## Ir<sub>2</sub>Sn<sub>3</sub>Ti<sub>3</sub> (#189)
r2SCAN meta-GGA results
remark: metallic, and in good metals electrons carry most of the heat
bulk over shear modulus: 2.10
longitudinal sound speed: 4.87 km/s
transverse sound speed: 2.63 km/s
mean sound speed: 2.93 km/s
Debye temperature: 334 K
minimum lattice thermal conductivity: 0.83 W/(m K)

## AlAu<sub>3</sub>Ca<sub>2</sub>Ga<sub>4</sub> (#115)
r2SCAN meta-GGA results
unscreened plasma energy of free electrons: 5.85 eV
least unscreened plasma energy over polarisations: 5.14 eV
lowest plasmon: 12.75 eV
plasmonic quality −ε1/ε2 at 633 nm: 0.30
sunlight absorbed by an opaque piece: 33 %
daylight through a 10 nm film: 33 %

## C14H11BrO2S (P21)
r2SCAN+rVV10 results
field gradient Vzz (S): 15.9 ×10²¹ V/m²
field gradient's asymmetry (S): 0.49
quadrupole coupling size (S): 26.7 MHz
highest NQR line (S): 13.9 MHz
field gradient Vzz (Br): 76.2 ×10²¹ V/m²
field gradient's asymmetry (Br): 0.11

## Cu<sub>4</sub>Zn<sub>3</sub> (#139)
r2SCAN meta-GGA results
mean Bader charge (Cu): -0.10 e
mean Bader charge (Zn): 0.14 e

## Al<sub>2</sub>Cu<sub>3</sub>Hf<sub>2</sub>Pd (#115)
r2SCAN meta-GGA results
reflectance (450 nm): 37 %
reflectance (550 nm): 45 %
reflectance (633 nm): 53 %
reflectance (650 nm): 53 %

## Ca4RuIr2 (C2/m)
r2SCAN meta-GGA results
unscreened plasma energy of free electrons: 3.80 eV
least unscreened plasma energy over polarisations: 1.74 eV
lowest plasmon: 9.55 eV
sunlight absorbed by an opaque piece: 54 %
daylight through a 10 nm film: 30 %
width of hyperbolic range: 0.35 eV

## CrHS<sub>2</sub> (#62)
r2SCAN meta-GGA results
site moments (Cr): 2.77 μB

## Ni2TeSe (Cm)
r2SCAN meta-GGA results
states at the Fermi level: 0.61 per eV per atom

## Ag<sub>4</sub>Br<sub>2</sub>Cl<sub>2</sub>F (#12)
r2SCAN+rVV10 results
magnetic moment: 0.10 μB per atom

## F<sub>12</sub>FeK<sub>6</sub> (#148)
r2SCAN+U results
mean Bader charge (K): 0.90 e
mean Bader charge (Fe): 2.14 e
mean Bader charge (F): -0.63 e

## CuGa<sub>3</sub>Ti<sub>2</sub> (#69)
r2SCAN meta-GGA results
unscreened plasma energy of free electrons: 2.45 eV
least unscreened plasma energy over polarisations: 1.76 eV
lowest plasmon: 15.47 eV
sunlight absorbed by an opaque piece: 49 %
daylight through a 10 nm film: 31 %
width of hyperbolic range: 0.00 eV

## MgPd<sub>8</sub>Pt<sub>2</sub> (#12)
r2SCAN meta-GGA results
states at the Fermi level per eV per atom of its element (Pd 4d): 1.29
states at the Fermi level per eV per atom of its element (Pt 5d): 1.64